Simulation summary

| formula | method | remark | minimum Ta–S distance for defect charge -2 [Å] | Bader charge of Ta for the defect in charge state -2 [e] |
|---|---|---|---|---|
| Ta on Hf's site beside a vacancy of S in free-standing monolayer 1T-HfS2 | HSE06 | such sites, shapes and spins missed their lab check | 2.52 | 1.34 |